DFT results

Sr2GaTaO6 (P4/mbm) by SevenNet-l3i5 (machine-learned potential) => energy relative to the I4/m order 20.34 meV/atom
Sr₂HfSnO₆ (P4/mbm) by MS2 (remark: doubtful: it includes the strain energy of another functional's geometry) => energy relative to the I4/m order 6.653 meV/atom
Sr2ZrTiO6 (P4/mcc) by LAK (remark: doubtful: it includes the strain energy of another functional's geometry) => energy relative to the I4/m order 13.55 meV/atom
ordered SrHf₀.₅Zr₀.₅O₃ (P4/mcc) by r²SCAN+rVV10 (remark: doubtful: it includes the strain energy of another functional's geometry) => energy relative to the I4/m order 0.268 meV/atom
Pb2ZrTiO6 (P4/mbm) by PBEsol+U (remark: doubtful: it includes the strain energy of another functional's geometry) => energy relative to the I4/m order 8.452 meV/atom
Sr2TiSnO6 (P4/mbm) by optB88-vdW => energy relative to the I4/m order -2.611 meV/atom
Sr2ZrSnO6 (P4/mbm) by r²SCAN => energy relative to the I4/m order 9.610 meV/atom